| formula | symmetry | case | functional | vacuum work function [eV] |
|---|---|---|---|---|
| Zr2Se(10-12) slab | P6_3/mmc | - | r²SCAN+rVV10 | 3.62 |
| Ca2Rh4PtB4(011) slab | Fmmm | - | r2SCAN | 3.59 |
| Ti3SbH | Pm-3m | (111) surface | PBEsol | 4.22 |
| Ti2MoPd(110) slab | P4/mmm | - | r²SCAN+rVV10 | 4.41 |